{"compound": "cubic K2SiH6", "system": "substitutional fluorine on the hydrogen site, 1 of 24 replaced", "method": "TM", "calculated widest band gap in the vicinity of the Fermi level [eV]": 2.414, "calculated energy separation between the highest filled and lowest empty states [eV]": 2.414}
{"compound": "orthorhombic SnGe7Se7Te", "space_group": "Pmm2", "method": "hybrid DFT (HSE06)", "calculated widest band gap in the vicinity of the Fermi level [eV]": 0.273, "calculated energy separation between the highest filled and lowest empty states [eV]": 0.273}
{"compound": "monoclinic Y2Se3", "space_group": "C2/m", "system": "neutral missing selenium atom (site 2 of 2), supercell size: 30 atoms", "method": "DD-RSH-CAM", "remark": "doubtful: the moment doesn't fit the electron count, so bands are partly filled on this k-mesh", "calculated widest band gap in the vicinity of the Fermi level [eV]": 1.159, "calculated energy separation between the highest filled and lowest empty states [eV]": 0.000, "M_tot per cell [Bohr magnetons]": 1.5, "max. atomic spin moment ms [Bohr magnetons]": 0.125}
{"compound": "Cs3Na3As2", "space_group": "R-3m", "method": "hybrid DFT (HSE06)", "calculated widest band gap in the vicinity of the Fermi level [eV]": 0.780, "calculated energy separation between the highest filled and lowest empty states [eV]": 0.780}
{"compound": "GeSiN2O", "space_group": "Cc", "system": "Ga substituting for Si, 25% Ga", "method": "hybrid DFT (HSE06)", "calculated widest band gap in the vicinity of the Fermi level [eV]": 3.852, "calculated energy separation between the highest filled and lowest empty states [eV]": 0.000, "M_tot per cell [Bohr magnetons]": 1, "max. atomic spin moment ms [Bohr magnetons]": 0.216}
{"compound": "Li5CuO4", "space_group": "C2/m", "system": "neutral Cu vacancy, 40-atom cell", "method": "hybrid DFT (HSE06)", "calculated widest band gap in the vicinity of the Fermi level [eV]": 1.205, "calculated energy separation between the highest filled and lowest empty states [eV]": 1.205, "M_tot per cell [Bohr magnetons]": 3, "max. atomic spin moment ms [Bohr magnetons]": 0.653}
{"compound": "tetragonal WO3", "space_group": "P4/nmm", "system": "substitutional selenium on the tungsten site, 1 of 8 replaced", "method": "hybrid DFT (HSE06)", "calculated widest band gap in the vicinity of the Fermi level [eV]": 2.605, "calculated energy separation between the highest filled and lowest empty states [eV]": 2.605, "experiment": "undoped WO3 (P21/c): band gap 2.8 eV (approximate)"}
{"compound": "monoclinic Y2ZnO4", "space_group": "C2/m", "system": "substitutional hafnium on the yttrium site (site 2 of 2), 1 of 8 replaced", "method": "HISS", "calculated widest band gap in the vicinity of the Fermi level [eV]": 2.831, "calculated energy separation between the highest filled and lowest empty states [eV]": 1.378, "M_tot per cell [Bohr magnetons]": 1, "max. atomic spin moment ms [Bohr magnetons]": 0.055}